Formula	Theory	Remark	Result
rock salt-type NbN(001) with a Ru(0001) overlayer	r²SCAN+rVV10	-	work of separation W_sep 3.44 J/m^2; work of adhesion (limited to the metal's work of cohesion) 3.44 J/m^2; contact angle 86.5 degrees; vertical distance across the interface 2.17 Å
interface between Be₃Si and a-HfO₂	r²SCAN with HSE06 band edges	a learned potential made the glass; doubtful	p-type SBH 4.53 eV
monoclinic TiS₃(001) with an orthorhombic Na₂PtO₂(001) overlayer, fit 2	r²SCAN+rVV10 with HSE06 band edges	-	valence band lineup (Na₂PtO₂ measured from TiS₃) -0.109 eV; conduction band lineup (Na₂PtO₂ measured from TiS₃) 1.99 eV
2D heterostructure GeS/MgPSe₃	r²SCAN+rVV10 with HSE06 band edges	-	conduction band lineup (GeS measured from MgPSe₃) 0.457 eV